DFT results

An O atom (bonded to 2 Ga and 2 Zn; 3.95 Å from the defect) at interstitial H (charge -1; as H on metal; nearest metals Zn at 1.7 Å, Ga at 1.8 Å, Ga at 3.0 Å, Zn at 3.3 Å and Ga at 3.3 Å) in amorphous InGaZnO4 quenched at 3 K/ps was studied in HSE06 on r2SCAN geometries (remark: such values missed their lab check; a learned potential made the glass; usually not the lowest form at this charge; includes a lasting rearrangement of the glass), where its C_Q (e²qQ/h) of ¹⁷O equals 4.61 MHz. The germanium-vacancy pair (Ge_Si–V_O) in low quartz (SiO2) (charge -1, spin 1/2, about C1 symmetry, nucleus: Si with 4 O at 1.57 to 1.63 Å, 3.27 Å from the atom with the most spin) was studied in r2SCAN on HSE06 geometries (remark: a lower, rearranged state exists), where its spin density integrated over the atom's Voronoi cell equals 0.011 electrons.